Computed values

[HSE06] interstitial O near the interface of HfSiO4 on Si(001), 7.8 Å into the Si from interface 2, the lower (001) face of Si against HfSiO4, bonded to 2 Si at charge 0 (remark: one site in one model; shallow levels aren't counted): most stable charge state over the full Si bandgap = 0.00 e
[r2SCAN] interstitial O near the interface of Hf0.5Zr0.5O2/SiO2 on Si(001), 0.1 Å into the amorphous Hf0.5Zr0.5O2 from interface 2, the first interface of SiO2 with Hf0.5Zr0.5O2, bonded to 1 Si + 2 Zr at charge 0, bonded to 1 Si + 2 Zr at charge -2 (remark: one site in one model; shallow levels aren't counted; the defect moves or rebonds away from this site; its depth differs with its charge): most stable charge state over the full Si bandgap = -2 e
[HISS] O vacancy with added NH near the interface of SiO2 on Si(001) (model 2), in the silicon, 0.8 Å away from interface 1 (remark: one site in one model; shallow levels aren't counted): most stable charge state over the full Si bandgap = 0.00 e
[HISS] interstitial O near the Si(001)/HfO2 interface, 0.9 Å inside the Si at interface 2, the lower (001) face against HfO2, bonds to 2 Si in the 0 charge state and to 2 Si in the -2 charge state (remark: one site in one model; shallow levels aren't counted): most stable charge state over the full Si bandgap = 0.00 e
[r2SCAN] oxygen vacancy near the interface of silicon (001) with Si2N2O, a-Si2N2O side, 2.7 Å from interface 1, site with 2 Si nearest neighbors (remark: one site in one model; shallow levels aren't counted; the defect moves or rebonds away from this site): most stable charge state over the full Si bandgap = 0.00 e
[HISS] P on Si's site near the interface of Si4O5N2 on Si(001), 1.6 Å into the amorphous Si4O5N2 from interface 2, at a site bonded to 1 N + 3 O (remark: one site in one model; shallow levels aren't counted): most stable charge state over the full Si bandgap = 1 e